Calculations on Ga$_{4}$N$_{2}$H$_{5}$Cl$_{9}$ (P1) with the Bethe-Salpeter equation (on r2SCAN's bands) yield an E$_{b}$^BSE (lowest singlet exciton) of 1.018 eV, an E(first bright exciton) − E(S$_{1}$) of 0.000 meV, a total oscillator strength of the lowest bright exciton of 1.31 per nm³, a first bright exciton's oscillator strength in its most strongly absorbed polarisation of 3.9 per nm³ and a lowest-exciton singlet-triplet energy gap ΔE$_{ST}$ of 1212.2 meV.